Relaxed structures from a DFT study of P on As's site at the perfect screw dislocation in GaAs (F-43m)

They can include metastable forms and reference structures, such as a clean host or a free molecule. Learned potentials proposed many of the starting structures, and made any amorphous part.

The defect in the dipole's cell (As287Ga288P, charge -2, net moment 2 μB), relaxed in r2SCAN:
576
Lattice="21.2493 -19.6576 2.0034 20.655 19.6576 -2.0062 0 0 16.0337" pbc="T T T"
Ga 30.111 10.238 -0.962
As 13.842 9.345 -0.751
Ga 13.838 6.89 -0.684
As 27.776 9.477 -0.747
As 25.466 6.185 -0.562
Ga 16.154 10.183 -0.602
Ga 23.127 10.26 -0.564
As 16.15 12.64 -0.564
Ga 25.433 13.561 -0.584
As 18.512 6.121 -0.508
Ga 20.822 6.962 -0.488
As 20.812 9.418 -0.528
As 23.117 12.717 -0.501
Ga 18.461 13.474 -0.471
Ga 18.54 3.666 -0.366
As 18.437 15.926 -0.319
Ga 20.735 16.781 -0.288
Ga 40.715 0.396 0.021
As 20.639 19.23 -0.025
Ga 5.751 0.479 0.111
Ga 29.969 0.579 0.23
As 25.694 -3.657 0.373
Ga 14.126 -2.957 0.381
As 5.684 2.925 0.385
Ga 35.968 3.594 0.438
Ga 28.011 -2.817 0.459
As 33.671 2.704 0.604
Ga 7.993 3.733 0.621
As 11.855 -3.874 0.715
As 7.999 6.191 0.727
As 30.405 -6.95 0.826
Ga 11.816 -6.291 0.783
Ga 31.289 6.953 0.914
As 10.335 9.409 0.974
As 31.294 9.413 0.992
As 9.464 -6.965 1.132
Ga 10.329 6.949 1.052
Ga 32.722 -6.168 1.176
As 32.72 -3.705 1.237
As 28.941 6.257 1.218
Ga 12.666 10.185 1.206
As 12.728 2.785 1.317
Ga 28.957 3.834 1.294
Ga 26.619 10.287 1.302
As 15.018 6.091 1.366
As 17.324 9.381 1.421
As 24.3 9.456 1.425
As 26.62 12.748 1.374
Ga 14.978 13.456 1.429
Ga 7.046 -2.766 1.533
Ga 15.032 3.63 1.51
As 21.995 6.155 1.525
Ga 17.332 6.923 1.47
Ga 24.307 6.999 1.452
Ga 19.638 10.217 1.476
As 19.626 12.672 1.528
Ga 21.936 13.515 1.527
As 4.742 -3.638 1.593
Ga 35.037 -2.929 1.579
As 26.667 2.904 1.572
As 10.704 -0.563 1.659
As 19.716 2.85 1.675
Ga 22.018 3.698 1.664
As 21.9 15.967 1.686
As 34.9 -0.492 1.904
Ga 12.946 0.364 1.896
Ga 26.617 0.432 1.892
As 17.52 -0.457 2.005
As 24.343 -0.396 1.976
Ga 2.26 0.436 2.011
Ga 19.806 0.401 1.96
Ga 37.214 0.359 2.008
As 6.931 -0.329 2.075
As 20.001 -16.812 2.298
Ga 22.305 -15.958 2.309
As 22.202 -3.693 2.283
Ga 17.576 -2.908 2.269
Ga 24.505 -2.837 2.319
As 22.281 -13.503 2.445
As 19.926 -6.993 2.441
Ga 22.235 -6.146 2.442
As 15.279 -3.76 2.398
As 37.16 2.802 2.395
Ga 4.531 3.729 2.406
Ga 17.622 -12.753 2.496
Ga 24.594 -12.664 2.516
As 17.621 -10.293 2.546
As 24.591 -10.206 2.543
Ga 19.934 -9.45 2.492
Ga 15.286 -6.211 2.537
As 15.307 -13.596 2.6
As 26.908 -6.905 2.595
As 29.266 -3.634 2.577
Ga 10.622 -2.901 2.64
Ga 26.904 -9.357 2.672
As 9.174 3.044 2.696
Ga 12.97 -9.48 2.765
As 12.976 -7.033 2.778
Ga 29.238 -6.092 2.768
Ga 30.073 0.593 2.773
Ga 32.475 3.622 2.752
As 32.478 6.093 2.842
Ga 9.041 0.636 2.999
Ga 30.116 10.256 3.05
As 11.522 6.118 3.122
As 33.915 -7.023 3.198
Ga 8.294 -6.088 3.202
Ga 31.58 -2.879 3.243
As 30.131 2.988 3.238
Ga 11.529 3.65 3.216
Ga 13.842 6.922 3.327
Ga 27.788 7.008 3.283
As 13.833 9.383 3.26
As 27.788 9.466 3.277
As 8.317 -3.618 3.376
As 25.472 6.185 3.449
Ga 16.153 10.195 3.409
Ga 23.124 10.255 3.445
As 16.144 12.649 3.448
Ga 25.429 13.555 3.418
As 18.507 6.115 3.498
Ga 20.818 6.957 3.518
As 20.81 9.414 3.479
As 23.115 12.71 3.505
Ga 18.455 13.485 3.54
As 36.214 -3.752 3.577
As 16.225 2.811 3.573
Ga 18.532 3.658 3.642
Ga 25.499 3.728 3.565
Ga 38.513 -2.908 3.702
Ga 3.546 -2.833 3.657
As 23.192 2.886 3.686
As 18.426 15.94 3.691
Ga 20.728 16.79 3.725
As 27.945 -0.318 3.852
Ga 16.289 0.37 3.942
As 13.985 -0.487 4.01
As 38.441 -0.458 3.962
As 3.379 -0.394 3.991
As 20.965 -0.423 3.995
Ga 33.823 0.318 4.05
Ga 23.247 0.435 3.968
Ga 40.732 0.396 4.014
As 20.638 19.239 4.001
Ga 5.651 0.434 4.076
As 31.603 -0.619 4.16
As 23.474 -16.772 4.291
Ga 18.814 -16.008 4.335
As 18.74 -3.728 4.291
Ga 21.04 -2.873 4.258
Ga 18.763 -6.182 4.438
As 25.71 -3.632 4.38
Ga 14.083 -2.93 4.379
Ga 28.02 -2.751 4.425
As 5.713 2.907 4.389
As 18.798 -13.549 4.479
As 25.761 -13.473 4.527
Ga 21.111 -12.703 4.46
As 21.107 -10.244 4.499
Ga 23.422 -9.399 4.532
As 16.455 -7.025 4.531
As 23.416 -6.941 4.471
Ga 35.962 3.611 4.466
Ga 16.457 -9.479 4.567
Ga 25.732 -6.09 4.557
Ga 14.143 -12.766 4.65
Ga 28.072 -12.639 4.699
As 14.146 -10.312 4.721
As 28.076 -10.188 4.701
As 11.756 -3.668 4.695
As 33.662 2.752 4.654
Ga 8.006 3.834 4.676
As 7.988 6.259 4.749
As 30.415 -6.953 4.839
Ga 11.77 -6.143 4.777
Ga 30.405 -9.407 4.927
Ga 31.287 6.932 4.917
As 10.34 9.418 4.983
As 31.29 9.397 4.994
As 9.458 -6.938 5.148
Ga 10.336 6.958 5.062
Ga 32.761 -6.247 5.193
As 32.777 -3.832 5.244
As 28.969 6.145 5.24
Ga 12.665 10.195 5.242
As 12.726 2.741 5.333
Ga 26.611 10.298 5.305
Ga 28.979 3.667 5.361
As 15.016 6.077 5.368
As 17.325 9.379 5.427
As 24.298 9.45 5.433
As 26.61 12.751 5.383
Ga 7.065 -2.802 5.52
Ga 9.064 0.52 5.543
Ga 15.023 3.611 5.519
As 21.989 6.155 5.531
Ga 17.328 6.919 5.478
Ga 24.302 6.992 5.46
Ga 19.639 10.218 5.482
As 19.632 12.675 5.532
Ga 14.979 13.455 5.452
Ga 21.944 13.521 5.533
As 4.749 -3.652 5.594
Ga 35.05 -2.939 5.594
As 26.652 2.917 5.587
As 19.711 2.849 5.68
Ga 22.016 3.7 5.666
As 21.917 15.977 5.688
Ga 26.779 0.475 5.849
Ga 19.774 0.397 5.943
As 17.491 -0.461 5.968
As 35.078 -0.497 5.968
As 6.849 -0.382 6.014
As 24.46 -0.378 5.983
Ga 12.822 0.304 6.014
Ga 37.329 0.36 6.025
Ga 2.282 0.435 6.057
As 20.001 -16.812 6.303
Ga 22.305 -15.964 6.315
As 22.216 -3.681 6.297
Ga 17.556 -2.909 6.264
Ga 24.523 -2.822 6.329
As 15.258 -3.757 6.386
As 37.184 2.802 6.399
Ga 4.539 3.723 6.388
As 22.287 -13.507 6.453
Ga 17.623 -12.743 6.508
Ga 24.6 -12.663 6.526
Ga 19.936 -9.441 6.503
As 19.93 -6.984 6.453
Ga 15.275 -6.209 6.534
Ga 22.242 -6.137 6.452
As 15.31 -13.582 6.618
As 17.623 -10.283 6.559
As 24.594 -10.207 6.552
As 26.91 -6.916 6.601
As 29.246 -3.623 6.574
As 9.167 2.835 6.627
Ga 12.96 -9.474 6.743
Ga 26.912 -9.374 6.678
As 12.958 -7.019 6.733
Ga 29.231 -6.081 6.767
Ga 10.63 -2.928 6.826
Ga 32.426 3.613 6.803
As 10.718 -0.515 6.933
As 32.46 6.089 6.861
As 31.675 -0.517 7.058
As 11.507 6.087 7.124
Ga 30.111 10.242 7.053
Ga 8.279 -6.08 7.223
Ga 31.583 -2.93 7.163
Ga 11.472 3.612 7.181
Ga 27.782 7.015 7.249
As 33.912 -7.011 7.256
Ga 13.834 6.885 7.329
As 13.842 9.342 7.261
As 27.78 9.465 7.265
As 8.294 -3.623 7.416
As 30.122 2.835 7.36
Ga 16.153 10.181 7.419
Ga 25.436 13.567 7.431
As 18.509 6.119 7.506
As 25.471 6.178 7.454
Ga 20.819 6.961 7.526
As 20.812 9.418 7.486
Ga 23.127 10.261 7.451
As 16.152 12.638 7.459
As 23.12 12.719 7.514
Ga 18.462 13.475 7.546
As 36.21 -3.753 7.604
As 16.23 2.807 7.585
Ga 18.528 3.663 7.647
Ga 25.492 3.72 7.6
Ga 38.508 -2.907 7.723
Ga 3.569 -2.824 7.662
As 23.181 2.886 7.691
As 18.44 15.929 7.694
Ga 20.738 16.784 7.727
Ga 23.237 0.434 7.933
As 14.128 -0.498 8.018
As 38.442 -0.46 8.018
As 3.501 -0.38 8.009
As 20.938 -0.42 7.983
As 27.808 -0.381 7.975
Ga 33.775 0.303 7.981
Ga 16.378 0.363 7.96
Ga 40.723 0.397 8.044
As 20.655 19.233 7.993
Ga 5.821 0.474 8.14
As 23.477 -16.77 8.301
Ga 18.826 -15.998 8.343
As 18.723 -3.721 8.294
Ga 21.025 -2.869 8.258
Ga 18.751 -6.176 8.445
As 25.704 -3.653 8.395
Ga 14.098 -2.94 8.396
Ga 30.022 0.519 8.447
As 5.697 2.917 8.401
As 18.807 -13.543 8.485
As 25.769 -13.476 8.538
Ga 21.116 -12.7 8.464
As 21.11 -10.245 8.505
Ga 23.423 -9.403 8.54
As 16.439 -7.015 8.538
As 23.415 -6.948 8.479
Ga 28.02 -2.801 8.47
Ga 35.977 3.61 8.461
Ga 16.445 -9.472 8.576
Ga 25.729 -6.105 8.564
Ga 8.024 3.668 8.625
Ga 14.127 -12.754 8.661
Ga 28.079 -12.635 8.741
As 14.125 -10.289 8.726
As 28.081 -10.182 8.726
As 11.824 -3.833 8.744
As 33.68 2.738 8.651
As 8.015 6.145 8.745
As 30.411 -6.936 8.843
Ga 11.809 -6.248 8.795
Ga 30.413 -9.4 8.938
Ga 31.291 6.95 8.929
As 10.338 9.399 8.988
As 31.293 9.41 9.006
As 9.464 -6.959 9.148
Ga 10.333 6.934 9.065
Ga 32.722 -6.14 9.213
As 28.942 6.255 9.239
Ga 12.669 10.171 9.221
As 32.711 -3.666 9.296
As 12.708 2.753 9.33
Ga 28.96 3.831 9.313
Ga 26.615 10.28 9.311
As 15.012 6.076 9.379
As 17.324 9.372 9.438
As 24.296 9.45 9.439
As 26.614 12.738 9.387
Ga 15.008 3.611 9.521
As 21.99 6.152 9.538
Ga 17.325 6.913 9.485
Ga 24.303 6.994 9.464
Ga 19.637 10.213 9.491
As 19.628 12.668 9.543
Ga 14.982 13.455 9.455
Ga 21.937 13.513 9.542
As 4.757 -3.632 9.612
Ga 35.037 -2.927 9.613
Ga 7.067 -2.75 9.565
As 26.668 2.906 9.599
As 19.705 2.847 9.688
Ga 22.009 3.695 9.676
As 21.903 15.966 9.701
As 10.649 -0.618 9.826
Ga 12.871 0.318 9.929
Ga 26.611 0.434 9.913
As 17.49 -0.457 10.024
As 34.938 -0.486 9.991
As 24.34 -0.395 9.997
Ga 2.284 0.434 10.023
Ga 19.782 0.398 9.971
Ga 37.241 0.37 10.043
As 6.989 -0.318 10.137
As 20.007 -16.809 10.312
Ga 22.312 -15.957 10.325
As 22.199 -3.692 10.297
Ga 17.562 -2.906 10.286
Ga 24.501 -2.835 10.332
As 15.262 -3.751 10.413
As 37.176 2.814 10.412
Ga 4.543 3.724 10.423
As 22.287 -13.501 10.461
Ga 17.625 -12.743 10.512
Ga 24.6 -12.664 10.531
Ga 19.934 -9.444 10.507
As 19.924 -6.989 10.455
Ga 22.234 -6.144 10.456
As 15.312 -13.582 10.615
As 17.621 -10.285 10.561
As 24.598 -10.204 10.559
As 26.916 -6.9 10.614
Ga 15.276 -6.202 10.555
As 29.273 -3.615 10.614
Ga 26.912 -9.356 10.689
Ga 10.627 -2.88 10.745
As 9.176 2.991 10.749
Ga 12.966 -9.47 10.778
As 12.965 -7.021 10.79
Ga 29.249 -6.084 10.789
Ga 32.486 3.633 10.773
As 32.479 6.101 10.866
Ga 30.005 0.634 10.989
As 11.523 6.103 11.141
Ga 30.114 10.246 11.064
As 33.926 -7.036 11.211
Ga 8.286 -6.096 11.22
Ga 9.118 0.595 11.214
Ga 11.519 3.633 11.226
As 30.128 3.04 11.292
Ga 13.842 6.907 11.341
Ga 27.778 7.019 11.292
As 13.837 9.367 11.273
As 27.781 9.471 11.29
As 8.313 -3.637 11.412
Ga 31.579 -2.9 11.351
Ga 16.154 10.184 11.425
Ga 25.425 13.548 11.431
As 18.501 6.107 11.514
As 25.465 6.187 11.464
Ga 20.813 6.952 11.533
As 20.807 9.408 11.494
Ga 23.121 10.25 11.459
As 16.151 12.64 11.464
As 23.112 12.705 11.52
As 36.222 -3.747 11.604
As 16.21 2.801 11.589
Ga 25.487 3.731 11.581
Ga 18.46 13.48 11.555
Ga 38.523 -2.909 11.717
Ga 3.549 -2.834 11.669
As 23.181 2.888 11.7
Ga 18.519 3.649 11.657
As 18.432 15.933 11.705
Ga 20.73 16.786 11.739
As 27.893 -0.33 11.915
As 38.451 -0.461 11.991
As 3.384 -0.395 12.013
As 20.948 -0.426 12.002
Ga 16.262 0.359 11.978
Ga 23.223 0.438 11.975
Ga 40.741 0.397 12.033
As 20.634 19.235 12.017
As 13.945 -0.492 12.067
Ga 33.93 0.344 12.135
Ga 5.657 0.432 12.094
As 23.484 -16.773 12.305
Ga 18.827 -16.001 12.349
As 18.736 -3.729 12.303
Ga 21.034 -2.875 12.271
As 31.672 -0.564 12.334
As 25.695 -3.636 12.398
Ga 14.083 -2.93 12.412
As 5.711 2.904 12.416
As 18.804 -13.544 12.493
As 25.766 -13.476 12.542
Ga 21.115 -12.7 12.473
As 21.108 -10.242 12.512
Ga 23.422 -9.4 12.546
As 16.453 -7.024 12.544
As 23.414 -6.942 12.485
Ga 18.761 -6.182 12.454
Ga 28.001 -2.766 12.457
Ga 35.986 3.629 12.48
Ga 16.457 -9.477 12.583
Ga 25.729 -6.094 12.571
Ga 14.145 -12.76 12.664
Ga 28.082 -12.657 12.707
As 14.145 -10.308 12.733
As 28.082 -10.201 12.714
As 33.687 2.772 12.676
Ga 8.002 3.835 12.693
Ga 11.77 -6.17 12.814
As 11.766 -3.706 12.752
As 7.986 6.258 12.77
Ga 30.409 -9.417 12.94
As 30.421 -6.96 12.856
Ga 31.284 6.94 12.933
As 10.341 9.411 12.999
As 31.29 9.4 13.012
Ga 10.335 6.953 13.074
As 9.453 -6.952 13.164
Ga 32.775 -6.282 13.205
As 32.822 -3.862 13.275
As 28.953 6.188 13.259
Ga 12.671 10.175 13.254
Ga 26.604 10.294 13.321
As 12.711 2.729 13.371
Ga 28.948 3.731 13.367
As 15.01 6.067 13.388
As 17.324 9.371 13.444
As 24.293 9.449 13.45
As 26.601 12.744 13.399
Ga 7.056 -2.818 13.53
Ga 15.02 3.599 13.541
As 21.985 6.155 13.547
Ga 17.325 6.91 13.496
Ga 24.297 6.992 13.476
Ga 19.638 10.212 13.499
As 19.631 12.669 13.549
Ga 14.981 13.454 13.458
Ga 21.942 13.516 13.549
As 4.74 -3.657 13.613
Ga 35.079 -2.891 13.617
As 26.638 2.925 13.603
As 19.708 2.848 13.695
Ga 22.011 3.7 13.683
As 21.909 15.971 13.706
Ga 9.002 0.578 13.758
Ga 26.712 0.479 13.878
As 17.502 -0.466 13.982
P 35.122 -0.509 13.961
As 24.414 -0.38 13.994
Ga 37.304 0.342 14.042
Ga 19.778 0.397 13.958
As 6.802 -0.399 14.066
Ga 12.843 0.315 14.119
Ga 2.269 0.436 14.067
As 20.008 -16.812 14.317
Ga 22.31 -15.964 14.328
As 22.208 -3.685 14.311
Ga 17.567 -2.913 14.285
Ga 24.51 -2.823 14.347
As 15.271 -3.767 14.404
As 37.182 2.789 14.413
Ga 4.531 3.729 14.406
As 22.287 -13.507 14.467
Ga 17.63 -12.739 14.523
Ga 24.599 -12.664 14.539
Ga 19.938 -9.442 14.518
As 19.93 -6.986 14.468
Ga 22.24 -6.14 14.467
As 15.317 -13.571 14.633
As 17.626 -10.282 14.573
As 24.59 -10.209 14.565
As 26.902 -6.926 14.613
Ga 15.282 -6.219 14.554
As 29.226 -3.654 14.592
Ga 26.909 -9.382 14.687
As 9.157 2.894 14.691
Ga 12.966 -9.49 14.763
As 12.969 -7.042 14.757
Ga 29.225 -6.109 14.786
Ga 32.439 3.634 14.808
Ga 10.616 -3.013 14.863
As 31.654 -0.589 14.915
As 32.461 6.101 14.876
As 10.689 -0.583 15.1
As 11.507 6.102 15.146
Ga 8.273 -6.107 15.236
Ga 31.568 -3.018 15.158
Ga 11.479 3.636 15.215
As 33.922 -7.035 15.266
As 30.115 2.895 15.33
Ga 27.77 7.033 15.275
As 8.273 -3.651 15.431
As 36.22 -3.749 15.613
As 16.241 2.812 15.606
Ga 25.485 3.728 15.616
Ga 38.519 -2.912 15.738
Ga 3.556 -2.827 15.676
As 23.178 2.888 15.707
Ga 33.833 0.284 15.849
As 14.18 -0.509 16.05
As 38.434 -0.466 16.028
As 3.455 -0.383 16.028
As 20.937 -0.422 16
As 27.767 -0.397 15.955
Ga 16.423 0.374 15.977
Ga 23.226 0.436 15.956
As 23.472 -16.769 16.319
As 18.731 -3.727 16.312
Ga 21.03 -2.871 16.278
Ga 18.827 -16.008 16.358
As 18.803 -13.552 16.501
Ga 21.114 -12.706 16.48
As 21.107 -10.249 16.521
As 23.41 -6.951 16.495
Ga 18.757 -6.181 16.463
As 25.762 -13.471 16.553
Ga 16.451 -9.479 16.593
Ga 23.42 -9.406 16.556
As 16.448 -7.023 16.555
Ga 25.725 -6.11 16.579
Ga 14.133 -12.757 16.679
As 14.131 -10.296 16.747
As 28.074 -10.174 16.738
Ga 28.067 -12.62 16.75
Ga 30.41 -9.409 16.952
